Computed values

With DFT-LDA, we obtain for the (100) surface of BaUTe4 (C2/m) (film thickness 18.4 Å) a net magnetic moment of 0.37 μB per atom.
With r²SCAN, we obtain for Ca2NiO4 (Fd-3m) a net magnetic moment of 0.57 μB per atom.
With HSE, we obtain for the (001) surface of Fe4Pd4Ni (I4/mmm) (film thickness 7.2 Å) a net magnetic moment of 1.70 μB per atom.
Calculations on the (110) surface of AmP (Fm-3m) (6.0 Å film) with HLE17 yield a net magnetic moment of 3.01 μB per atom.
Calculations on the (100) surface of La3Cu2Sn2 (Immm) (4.4 Å film) with HSE yield a net magnetic moment of 0.13 μB per atom.
Calculations on the (100) surface of Mn2CoAl2B2 (Cmmm) (5.7 Å film) with r²SCAN yield a net magnetic moment of 0.84 μB per atom.
Calculations on the (111) surface of Mn3Pt (Pm-3m) (film thickness 6.2 Å) with r²SCAN (remark: doubtful) yield a net magnetic moment of 2.89 μB per atom.
With HSEsol, we obtain for Sc5Co4Ga (P4/mmm) a net magnetic moment of 0.15 μB per atom.